First-principles data

compound; system; method; remark; ⁷³Ge isotropic HF parameter a [MHz]; ⁷³Ge dipolar hyperfine constant T (A∥ = a_iso + 2T) [MHz]
germanium-I; Cu at a substitutional site, at the measured lattice, charge -1, spin 1, about C3v symmetry, nucleus: Ge with 1 Cu at 2.31 Å and 3 Ge at 2.45 Å, 2.31 Å from the atom with the most spin; HSE06; "the ground state is unsure; probably depends on the cell's size; sensitive to the k-mesh; rough, as it's sensitive to the k-mesh; the isotropic part lacks core polarization"; 5.61; 0.02